First-principles data

[rev-vdW-DF2] α-cristobalite SiO₂(101) surface with 4.9 single silanol groups per nm², band of the O-H stretch of weakly hydrogen-bonded OH bonded to Hf (one mode per cell) at the reacting site after the step O-Hf(C5H5)(NMe2)(OH)* + H2O → O-Hf(C5H5)(OH)2* + HNMe2 (earlier: HfCp(NMe2)3 binds at O-H and loses NMe2 as HNMe2, then H2O replaces the grafted group's NMe2 with OH, releasing HNMe2), 1.6 nm² cell (remark: not checked against measurements; the product may have lower forms): infrared intensity (per cell, field normal to the surface) = 21 km/mol